Within MACE-MPA-0 (machine-learned potential), a LiAg<sub>3</sub>(100) slab (space group I4/mmm) (3.9 Å thick) is found to have a surface formation energy of 0.7 J/m^2. a W<sub>2</sub>GeSi<sub>3</sub>(010) slab (space group Amm2) (9.1 Å thick) was studied in PET-OMAD-S (machine-learned potential), where its surface formation energy equals 2.1 J/m^2. Within optB88-vdW, a Co<sub>4</sub>Pt<sub>2</sub>Ni(100) slab (space group C2/m) (12.7 Å thick) (remark: doubtful: it includes the strain energy of another functional's geometry) is found to have a surface formation energy of 2.4 J/m^2. Within BLYP+D3(BJ), a GaAl<sub>2</sub>P<sub>3</sub>(100) slab (space group Imm2) (3.9 Å thick) (remark: doubtful: it includes the strain energy of another functional's geometry) is found to have a surface formation energy of 1.1 J/m^2. a Pb<sub>2</sub>TeS(11-20) slab (space group R-3m) (8.7 Å thick) was studied in PET-MAD-S 1.6 (machine-learned potential), where its surface formation energy equals 0.2 J/m^2. Within PBE, a HgCdSe<sub>2</sub>(11-20) slab (space group P3m1) (4.4 Å thick) is found to have a surface formation energy of 0.1 J/m^2. a 4H-Ag(0001) slab (space group P6<sub>3</sub>/mmc) (7.0 Å thick) was studied in PBE+D3(BJ) (remark: doubtful: it includes the strain energy of another functional's geometry), where its surface formation energy equals 1.4 J/m^2. Measurements on Ag (Fm-3m) find a mean surface energy of 1.14 J/m² (crystal-vapor). Within PET-OMAD-S (machine-learned potential), the (100) surface of γ-Nb4N3 (space group I4/mmm) (8.7 Å film) is found to have a surface formation energy of 1.5 J/m^2. Within PET-OMat-S (machine-learned potential), a TiPtSi<sub>2</sub>(100) slab (space group Pmn2<sub>1</sub>) (6.0 Å thick) is found to have a surface formation energy of 1.1 J/m^2. Within PBE, a tetragonal SrHfO<sub>3</sub>(100) slab (space group I4/mcm) (11.6 Å thick) is found to have a surface formation energy of 1.2 J/m^2. The (100) surface of Hg5Se2Te3 (space group C2) (10.3 Å film) was studied in revPBE (remark: doubtful: it includes the strain energy of another functional's geometry), where its surface formation energy equals 0.2 J/m^2. a LaY<sub>2</sub>LuO<sub>6</sub>(11-20) slab (space group P3m1) (7.4 Å thick) was studied in RPBE (remark: doubtful: it includes the strain energy of another functional's geometry), where its surface formation energy equals 1.0 J/m^2. an alpha-cristobalite GeO<sub>2</sub>(001) slab (9.0 Å thick) was studied in PBE+D3, where its surface formation energy equals 1.5 J/m^2. a hcp Sc(10-10) slab (space group P6<sub>3</sub>/mmc) (5.7 Å thick) was studied in PBEsol, where its surface formation energy equals 1.3 J/m^2. Within r2SCAN, a Cd<sub>2</sub>ZnSTe<sub>2</sub>(11-20) slab (space group P3m1) (8.6 Å thick) (remark: doubtful: it includes the strain energy of another functional's geometry) is found to have a surface formation energy of 0.3 J/m^2. a TaMo<sub>2</sub>(001) slab (space group Cmcm) (11.2 Å thick) was studied in WC (remark: doubtful: it includes the strain energy of another functional's geometry), where its surface formation energy equals 3.2 J/m^2.